Computed values

compound; space group; case; functional; remark; energy relative to the C2/m ordering with 46% unlike pairs [meV atom⁻¹]
Hf4CN3; C2/m; C2/m order with 38% unlike pairs; AM05; doubtful: it includes the strain energy of another functional's geometry; 7.165